Simulation summary

A C atom (in C4H10OSi; bonded to 3 H and O) of the adsorbed product of the step O-H* + O-Si(nPr)(OMe)2* → (O)2Si(nPr)(OMe)* + MeOH (earlier: Si(nPr)(OMe)3 binds at O-H and loses OMe as MeOH) on amorphous SiO2 with 4.1 OH groups/nm² (surface coverage 0.69 nm⁻²) was studied in PBEsol ΔSCF on r²SCAN+rVV10 geometries (remark: its lab check passed, but had no case like this; one small patch, and a learned potential made the glass; the surface is metastable, as it has a lower form; the product may have lower forms), where its C 1s core ionization energy (relative to the vacuum level of the surface with no adsorbate, calibrated using one experimental peak) equals 292.38 eV.